According to r2SCAN+rVV10, the etch step (*O)2SiF2 + HCl(g) → (*O)SiClF2 + *OH (HCl breaking the Si-O back bond; once the site has reacted with 1 HF) on amorphous SiO2 with a free OH density of 1.4 nm⁻² (attack on the 1.59 Å bond of the Si with pre-reaction bonds to F (1.58, 1.58 Å) and O (1.59, 1.61 Å), in a cell of 1.45 nm²) (remark: one patch of a glass that a learned potential made; one site of one small amorphous model; the surface is metastable, as it has a lower form; charges from the smooth valence density) has a summed Bader partial charge of the atoms supplied by the gas (after reaction, before product desorption) of -0.06 e.